Computed values

Within HISS, Al substituting for Sn (site 1 of 3) in Sn3PtS5Te3 (space group Cm) (1 in 6) is found to have an electronic density of states near the Fermi level (within about 0.4 eV) of 0.099 states/eV per atom.